{"formula": "diffusion of the interstitial C along the Σ3 (112)[1-10] symmetric tilt grain boundary in CsCl-type RuAl", "xc": "r2SCAN", "remark": "not checked against measurements", "defect segregation energy, E_seg, from the RuAl bulk to the boundary (negative for attraction) [eV]": -1.39}
{"formula": "OH-terminated amorphous SiO2 (4.1 OH nm⁻²)", "case": "tetrakis(dimethylamido)titanium adsorbed on a full inhibitor layer of acetic acid (bound by AcOH + OH* → C2H3O2* + H2O; 3.4 per nm²), less one molecule per cell,, 1.45 nm² surface unit cell", "xc": "transition-state theory on HSE06-D3(BJ)//r2SCAN+rVV10", "remark": "not checked against measurements; one patch of a glass that a learned potential made; the slab has a lower form; with estimated vibrations", "activation energy of non-dissociative desorption at 250 °C (Arrhenius) [eV]": 0.75, "decadic logarithm of the molecular desorption rate constant in s⁻¹ at 150 °C": 9.9, "decadic logarithm of the molecular desorption rate constant in s⁻¹ at 250 °C": 11.7, "decadic logarithm of the molecular desorption rate constant in s⁻¹ at 350 °C": 12.8}
{"formula": "InGaZnO4 in the amorphous phase", "case": "O atom (bonded to 1 Ga and 2 Zn; 2.98 Å from the defect) at interstitial H (charge -1; as a hydroxyl; nearest metals Zn at 2.3 Å, Zn at 2.5 Å, Ga at 2.6 Å, Zn at 2.6 Å and Ga at 2.7 Å)", "xc": "r2SCAN", "remark": "such values missed their lab check; a learned potential made the glass; metals trap two of the electrons, and in HSE06 such forms are almost never as stable as charge +1", "¹⁷O quadrupole coupling constant (C_Q) [MHz]": 3.03, "EFG tensor asymmetry": 0.55}
{"formula": "sapphire (Al2O3)", "case": "complex formed by carbon substituting for aluminum and a native oxygen interstitial (C_{Al}–O_{i}), charge -3, C1 symmetry, local vibrational mode: the 2nd highest of 3, mainly a stretch of O-C", "xc": "r2SCAN", "remark": "its lab check passed, but had no case like this", "harmonic isotope shift ν(¹³C) − ν(¹²C) for substitution of the defect C atom [1/cm]": -38.2, "isotopic shift in harmonic frequency when the defect's ¹⁶O is replaced by ¹⁸O [1/cm]": -3.0, "harmonic wavenumber shift Δν for ¹⁸O-for-¹⁶O substitution at one oxygen atom 1.27 Å from the defect's carbon [1/cm]": -27.9}
{"formula": "4H-SiC", "case": "native carbon interstitial (C_{i}), spin magnetic moments of 0 and 1 μB in charge states +2 and +1, respectively", "xc": "HISS", "remark": "from an extrapolated curve; such barriers missed their lab check, and real ones can be far lower", "ΔE_b for electron capture, q = +2 (classical, from potential energy curves along the configuration coordinate) [eV]": 1.89}
{"formula": "polar orthorhombic (Pca21) Hf0.75Zr0.25O2 with Sr on 6.25% of the cation sites and compensating vacancies on 3.12% of the O sites", "case": "zero pressure, one Hf23Zr7Sr2O62 SQS", "xc": "PBEsol", "remark": "not checked against measurements", "tr(ε_∞)/3": 5.10}
{"formula": "HF/GaAs(110) adsorption system with a bare substrate", "case": "molecularly adsorbed at 0.74 per nm²", "xc": "RPA+rSE@PBEsol//r2SCAN+rVV10", "remark": "not checked against measurements", "adsorption energy (negative if bound) [eV]": -0.50}
{"formula": "baddeleyite (ZrO2)", "case": "hydrogen interstitial (H_{i}), charge-state-specific ground-state geometry", "xc": "r2SCAN", "remark": "not checked against measurements", "Ω_rel for q = +1 with E_F at the valence-band maximum [Å3]": -0.6, "relaxation volume at charge +1, Fermi level at the bottom of the conduction band [Å3]": -0.5, "∂E^f/∂ε_biax, (001) plane, tensile ε > 0, q = +1, E_F = VBM [meV/%]": -31, "first derivative of the defect formation energy with respect to tensile strain, [100] uniaxial stress, q = +1, Fermi level pinned at the top of the valence band [meV/%]": 29}
{"formula": "La6Ge3I5", "sg": "C2/m", "case": "r2SCAN structure, axes b < c < a", "xc": "PBEsol", "remark": "without dispersion, so weakly bound layers or chains may lie too far apart", "product of bulk resistivity and electron mean free path ρ_0λ (constant λ, conductivity averaged over directions) [×10⁻¹⁶ Ω m²]": 70.1}
{"formula": "decomposition of surface-bound CCHC(C)CHO to surface-bound CCHC(C)CO and hydrogen adatom on Ru(10-11)", "xc": "harmonic transition-state theory on r2SCAN+rVV10//rev-vdW-DF2", "remark": "the same calculation in rev-vdW-DF2 missed its lab check on barriers", "log10 k_fwd (s⁻¹) at 200 °C": 6.6, "log10 k_fwd (s⁻¹) at 300 °C": 7.8, "log10 k_fwd (s⁻¹) at 400 °C": 8.6, "log10 k_b (s⁻¹ per site, unit coverages) at 300 °C": 6.4}
{"formula": "bare Al(111)", "case": "C atom (bonded to H, N and C; one of 2 alike) of intact adsorbed pyridine, coverage 0.91 per nm²", "xc": "r2SCAN+rVV10", "length of the C–H bond [Å]": 1.09, "length of the C–N bond [Å]": 1.35, "carbon–carbon bond length [Å]": 1.38, "z coordinate relative to the highest non-hydrogen atom of the slab without adsorbate [Å]": 3.2}
{"formula": "(111) CuAl surface", "sg": "#12", "case": "outer planes as cut: Cu/Al/Al/Cu2 at depths of 0.0/0.7/0.8/1.1 Å, axes: 12.1 × 4.1 × 6.9 Å", "xc": "rev-vdW-DF2", "remark": "not checked against measurements", "E_surf [J/m²]": 1.60}
{"formula": "monoclinic HfO2", "sg": "P21/c", "case": "interstitial N, net spin 0 μB at charge +1 and 1 μB at charge 0, in a metastable form at charge +1", "xc": "DD-r2SCAN", "remark": "a lower electronic state was found; one vibration describes it poorly; the host also self-traps holes; such barriers missed their lab check, and real ones can be far lower", "E_b,p (classical, CC diagram, q = 0 before capture) [eV]": 0.13}
{"formula": "the gas-phase reaction Ti(nPr)4 → Ti(nPr)3 + nPr", "xc": "a collision-limit estimate on PBE0-D3(BJ)", "remark": "not checked against measurements", "log10 of an upper bound on the high-pressure rate constant in s⁻¹ at 200 °C": -7.0, "log10 of an upper bound on the high-pressure rate constant in s⁻¹ at 300 °C": -2.2, "log10 of an upper bound on the high-pressure rate constant in s⁻¹ at 400 °C": 1.1}
{"formula": "vapor-phase ligand metathesis of Ga(CH3)3 with SiH2Cl2 giving GaH(CH3)2 and SiHCl2CH3", "xc": "ωB97M-V//ωB97X-D3(BJ)", "remark": "not checked against measurements", "enthalpic barrier at 298 K from infinitely separated reactants along the singlet reaction path [kJ mol⁻¹]": 85.0}
{"formula": "gas-phase dissociative electron attachment e⁻ + AlMe(OEt) → AlMe + OEt⁻", "xc": "B2GP-PLYP-D3(BJ)//ωB97X-D3(BJ)", "remark": "not checked against measurements", "thermochemical threshold at 0 K [eV]": 1.81}
{"formula": "pristine Mo(110)", "case": "bis(ethylcyclopentadienyl)ruthenium adsorbed on a full inhibitor layer of aniline (bound by aniline → C6H6N* + ½ H2; 2.6 per nm²), 1.54 nm² surface unit cell", "xc": "r2SCAN+rVV10", "remark": "not checked against measurements", "molecular ΔE_ads (negative for binding) [eV]": -0.81}
{"formula": "clean anatase TiO2(101) surface", "case": "ordered monolayer of the thiol C12H10S (R-SH → RS* + H*, R = biphenyl-4-yl, H* on a surface anion), 2.58 molecules/nm², 1 per cell", "xc": "optB88-vdW on rev-vdW-DF2 geometries", "remark": "not checked against measurements", "SAM formation energy per molecule vs the unfunctionalized surface and gas-phase precursor (negative if exothermic) [eV]": -1.67}
{"formula": "[1-10] asymmetric tilt boundary Σ9(11 11 -1)/(-1-11) of fcc Ir", "xc": "r2SCAN + Landauer transport", "remark": "this method missed its lab check; may not be converged", "area-normalized resistance [fΩ m²]": 0.594, "mean electron reflectance with the (11 11 -1) grain as the incident side [%]": 55.0, "mean electron reflectance with the (-1-11) grain as the incident side [%]": 52.2, "Landauer–Büttiker conductance per unit area [×10¹⁵ S/m²]": 0.9026}
{"formula": "gas-phase dissociative ionization e⁻ + BCl2(OiPr) → BCl(OiPr)⁺ + Cl + 2 e⁻", "xc": "ωB97M-V//ωB97X-D3(BJ)", "remark": "not checked against measurements", "thermochemical threshold at 0 K [eV]": 11.37}
{"formula": "Ge", "sg": "#227", "case": "V substituting for Ge at an extrinsic stacking fault (ESF) on (111), defect charge +1, its bulk site taken as zero", "xc": "r2SCAN (VASP)", "remark": "not checked against measurements; the charge may not stay on the guest", "E_seg (cubic stacking, 1.2 Å from the fault midplane) [eV]": -0.008, "site energy ΔE in a hexagonal (ABA) stacking environment, 2.0 Å from the central plane of the planar defect [eV]": 0.024, "site energy ΔE in a hexagonal (ABA) stacking environment, 4.5 Å from the central plane of the planar defect [eV]": 0.004, "E_seg (cubic stacking, 5.3 Å from the fault midplane) [eV]": -0.024, "E_seg (cubic stacking, 8.6 Å from the fault midplane) [eV]": 0.007}
{"formula": "N_O in amorphous In-Ga oxide (In:Ga = 2:1)", "case": "arithmetic mean of 3 sites, each with 3 In and 1 Ga adjacent to the defect anion, E_F at the CB edge, μ set by ½N2 and ½O2", "xc": "HSE06", "remark": "a learned potential made the glass; not checked against measurements, and a related check on crystals missed", "charged-state formation energy (q = -1) [eV]": 4.17}
{"formula": "bare AlN(10-10) surface", "case": "Cl atom (in BCl2; bonded to B, and to Al of the surface) of reacted BCl3 (split into BCl2 (on Al and N) and Cl (on Al)), surface concentration Γ = 1.08 nm⁻²", "xc": "r2SCAN on r2SCAN+rVV10 geometries", "remark": "other products may be lower", "ground-state partial charge on Cl from Bader analysis [e]": -0.73, "atoms-in-molecules (AIM) charge on Cl with the core vacancy present and its charge counted [e]": -0.01, "gain in QTAIM electron population of the adsorbate due to the core hole (exaggerates the charge transfer)": 0.23}
{"formula": "Si occupying a single Nb vacancy 3.3 Å below the NbSi2(10-12) surface with Si termination", "xc": "rev-vdW-DF2", "h_Si above the clean-surface top atomic plane [Å]": -3.15, "shift of Si from its lattice site [Å]": 0.79, "Si–Si separation to the closest silicon atom [Å]": 2.41, "distance between Si and the closest Nb atom [Å]": 2.74, "AIM atomic charge q_Si [e]": -0.19, "largest atomic displacement in the host lattice [Å]": 0.35}
{"formula": "SiCl3I* → SiCl3* + I* on Si-terminated C54-TiSi2(111) (8.8 preadsorbed Si/nm²)", "case": "1.36 nm² surface supercell", "xc": "harmonic transition-state theory on optB88-vdW//rev-vdW-DF2", "remark": "the same calculation in rev-vdW-DF2 missed its lab check on clean surfaces' barriers", "log10 k_fwd (s⁻¹) at 200 °C": 7.9, "log10 k_fwd (s⁻¹) at 300 °C": 8.7, "log10 k_fwd (s⁻¹) at 400 °C": 9.3, "log10 k_b (s⁻¹ per site, unit coverages) at 300 °C": 1.9, "log10 γ at 300 °C, γ = reaction probability per gas-surface collision": -3.1}
{"formula": "pre-reactive complex in the gas-phase insertion reaction of ZrCl4 with SiCl2 to give Zr(SiCl3)Cl3", "case": "singlet spin state", "xc": "PW6B95-D3(BJ)//ωB97X-D3(BJ)", "remark": "not checked against measurements", "298 K enthalpy referenced to the isolated reactants [kJ mol⁻¹]": -75.4}
{"formula": "unsaturated Si bond on an Si atom bonded to one Ge, one O and one Si near the interface of HfO2/SiO2 on Si0.75Ge0.25(001) with the in-plane lattice constant of Si", "case": "0.6 Å into the Si0.75Ge0.25 from interface 1, the upper (001) face of Si0.75Ge0.25 against SiO2, total charge 0, reaction: Si-H + H2O → Si-OH + H2", "xc": "HISS", "remark": "one path at one site in one model; the molecule starts bonded to another atom; not checked against measurements", "forward activation energy [eV]": 3.59}
{"formula": "hydroxylated MgO(111) whose bridging OH density is 13.1 nm⁻²", "case": "reaction O-H* + MgCp2 → O-Mg(C5H5)* + CpH (first ligand exchange), surface cell area 0.91 nm²", "xc": "r2SCAN+rVV10", "remark": "not checked against measurements", "ΔE_ads before reaction (negative if bound) [eV]": -1.51, "energy change on going from the separated reactants to the separated products [eV]": -0.80, "energy of reaction from isolated reactants to adsorbed products, before any product desorbs [eV]": -1.17, "E_des of the gaseous product [eV]": 0.37}
{"formula": "Sb-for-Si substitution at the B20 CoSi(001)//O-terminated α-quartz SiO2(0001) coincidence interface", "case": "ground-state solute site, one solute per 1.54 nm² of interface, lattice-matched at 8:7 surface cells with a 0° twist, SiO2 strained by 2.9% and 1.8%", "xc": "r2SCAN", "remark": "an idealized interface, with no sites tried inside the SiO2; the partner has distorted; the host has moments that may be an artifact; the interface was relaxed in a higher electronic state", "minimum Sb-Co distance from the solute [Å]": 2.49, "minimum Sb-Si distance from the solute [Å]": 2.82, "minimum Sb-O distance from the solute [Å]": 2.99, "Bader charge of solute Sb [e]": 0.25, "Hirshfeld magnetic moment of the Sb solute [μB]": 0.04, "Voronoi cell volume of the Sb solute [Å3]": 19.9}
{"formula": "the aqueous equilibrium [IrCl(H2O)5]²⁺ ⇌ [IrCl(OH)(H2O)4]⁺ + H⁺", "xc": "r2SCAN-D4/SMD//B3LYP-D4 with no outer waters and a literature proton hydration energy", "remark": "the same calculation in ωB97M-V/SMD missed its lab check; the method's mean absolute error on like measurements is 4.0 log units; a structure keeps a stray imaginary mode", "pKa (25 °C)": -0.3}
{"formula": "the gas-phase reaction WO3 → WO2 + O", "xc": "PBE0-D3(BJ)", "W-O bond length to the leaving ligand in the reactant [Å]": 1.710, "sum of Wiberg-Mayer bond orders to the leaving ligand": 1.78, "compliance-based force constant of the bond that breaks [N/m]": 847, "q_Bader(leaving ligand) in the reactant [e]": -0.90, "electronic bond dissociation energy without fragment relaxation [kJ mol⁻¹]": 595}
{"formula": "otherwise H-passivated Si(110) surface", "case": "reaction Si3H8(g) → SiH(SiH3)2* + H* (dissociative adsorption) at two bonded surface atoms (bare Si and bare Si), surface cell area 1.25 nm²", "xc": "r2SCAN+rVV10", "remark": "this method missed its lab check on barriers", "activation barrier relative to the adsorbed state [eV]": 0.37, "TS energy vs. separated reactants [eV]": -0.26, "ΔE‡_rev [eV]": 2.32, "overall barrier height, largest energy difference between any state and a later, higher one [eV]": 0.37}